PBEsol run on Ru2Co3Ni9Zn2 (Fmm2, No. 42) finished: net magnetization = 0.3 μ_B/atom
PET-OMAD-S (machine-learned potential) run on Hf2Ta2C3 (R3m, No. 160) finished: polycrystalline shear modulus in the Voigt-Reuss-Hill approximation = 101.1 GPa, E_Hill = 262.0 GPa, second-order elastic constant C11 = 394.0 GPa, second-order elastic constant C12 = 122.0 GPa, second-order elastic constant C13 = 131.6 GPa, second-order elastic constant C33 = 363.5 GPa
rVV10 run on BaPdCl4 (Pbcn, No. 60), Sb-for-Pd substitution (Sb(Pd)), substituted fraction x = 1/4 (remark: doubtful: it includes the strain energy of another functional's geometry) finished: substitution energy = -0.3 eV
PBEsol run on Sn3TeSeS2 (P-1, No. 2) finished: atomic volume = 27 A^3/atom
r2SCAN run on Ga4AlP2As3 (P1, No. 1), neutral vacant P site (Va(P)) (next to 4 Ga), 30-atom cell, chemical potentials of the pure elements finished: energy of formation = 3.8 eV
PBEsol run on AlB2-type TaB2, Ti-for-Ta substitution (Ti(Ta)), substituted fraction x = 1/8 finished: electronic density of states near the Fermi level (within about 0.4 eV) = 0.302 states/eV per atom
SCAN+rVV10 run on CsPSSe2 (Immm, No. 71) finished: me* = 1.06 m_e
r2SCAN run on Sc2Te3 (100) (Fddd, No. 70), 4.1 Å thick film finished: surface energy = 0.6 J/m2
r2SCAN run on YRhAl5 (P4/mmm, No. 123), Cd-for-Al substitution (Cd(Al)) (12-fold site), 2.5% Cd-doped (remark: doubtful: the k-mesh, or the interpolation on it, may be too coarse) finished: electronic density of states near the Fermi level (within about 0.4 eV) = 0.242 states/eV per atom
BEEF-vdW run on Ta3Si5C8 (Pm, No. 6), neutral vacant Ta site (Va(Ta)) (site 2 of 3), 32-atom cell, chemical potentials of the pure elements (remark: doubtful: it includes the strain energy of another functional's geometry) finished: energy of formation = 1.9 eV
PBEsol run on MgPd8 (I4/mmm), (110) surface, 11.7 Å film finished: surface energy = 1.9 J/m2
PBEsol run on RbNaCuP (P2_1/m, No. 11) finished: Debye temperature derived from elastic moduli = 206.2 K